DFT results

[RPA on RPBE's orbitals, for r²SCAN's lowest face] OsAl (space group Pm-3m): RPA surface energy = 2.80 J m⁻²